Computed values

Calculations on the reaction Si-Si + HBr → Si-Br + H-Si of one molecule with one Si-Si bond in amorphous SiOₓ with x = 1.75 (modelled as Si40O70) (at one 2.35 Å bond picked as typical, with the attacked Si bonded to 3 O and 1 Si, and the leaving Si to 3 O and 1 Si at angles of 106°, 109° and 117° to the bond, in the product) with r²SCAN+rVV10 (remark: the glass is a bond-switching model; other bonds change too) yield a Bader charge on the attacked Si atom of 3.08 e, a Bader charge on the leaving Si atom of 3.17 e, a QTAIM charge of the molecule's Br atom of -0.65 e and a net Bader charge on the transferring H of -0.75 e.
Calculations on the reaction Si-Si + H2 → Si-H + H-Si of one molecule with one Si-Si bond in amorphous SiOₓ with x = 1.5 (modelled as Si44O66) (at one 2.34 Å bond picked as typical, with the attacked Si bonded to 2 O and 2 Si, and the leaving Si to 4 Si at angles of 96°, 97° and 104° to the bond, before the molecule comes) with r²SCAN+rVV10 (remark: the glass is a bond-switching model) yield a Bader charge on the attacked Si atom of 1.58 e and a Bader charge on the leaving Si atom of 0.24 e.
Calculations on the reaction Si-C + HCl → Si-Cl + H-C of one molecule with one Si-C bond in amorphous SiOCN with 11% H (modelled as Si40O40N18C10H14) (at one 1.88 Å bond picked as typical, with the attacked Si bonded to 2 O, 1 N and 1 C, and the leaving C to 4 Si at angles of 105°, 111° and 122° to the bond, at the transition state) with r²SCAN+rVV10 (remark: the glass is a bond-switching model; the highest of 2 saddles; a higher saddle may lie on the way) yield a Bader charge on the attacked Si atom of 3.05 e, a Bader charge on the leaving C atom of -1.92 e, a QTAIM charge of the molecule's Cl atom of -0.74 e and a net Bader charge on the transferring H of -0.13 e.
With r²SCAN+rVV10, we obtain for the reaction Si-H + NH3 → Si-NH2 + H2 of one molecule with one Si-H bond in a-Si:H (10% H, H12Si108 cell) (at one 1.51 Å bond picked for a low product, with the attacked Si bonded to 1 H and 3 Si, and the leaving H to 1 Si, with the molecule beside it, before it reacts) (remark: a learned potential made the glass) a Bader charge on the attacked Si atom of 0.40 e, a Bader charge on the leaving H atom of -0.63 e, a QTAIM charge of the molecule's N atom of -1.18 e and a net Bader charge on the transferring H of 0.40 e.